r2SCAN+rVV10 predicts that Tl2BrF (space group I4/mcm) has a ΔHf of -1.4 eV per atom.

r2SCAN+rVV10, against HSE06's band edges gives thallium on the lead site in tetragonal Pb2CsCl5 a defect donor level below the conduction band edge of 3.55 eV, a dopant's acceptor transition level relative to the VBM of 1.25 eV and an energy separation between the deepest defect level and the nearest band edge of 1.25 eV.

LDA (rigid bands) predicts that CH3|Ge1Si2|H with 24×10¹² electrons per cm² has a Stark-effect gap shift ΔEg of 78 meV, an applied gate bias of 3.12 V and a gate-stack CET of 1.64 nm.

a learned potential, on slabs that it relaxed and DFT didn't gives PtBaF6 (space group R-3) an average surface energy of the equilibrium crystal shape from slabs relaxed with a machine-learned potential rather than DFT of 0.45 J/m^2, an area fraction of the dominant facet family in the Wulff shape (MLIP-relaxed slabs, no DFT relaxation) of 77 %, a flatness of the equilibrium crystal shape from slabs relaxed with a machine-learning potential rather than DFT of 1, an elongation of the Wulff construction from slabs optimized with a machine learning interatomic potential but not with DFT of 2.88 and a sphericity of the equilibrium crystal shape from slabs relaxed with a machine-learning potential rather than DFT of 0.81.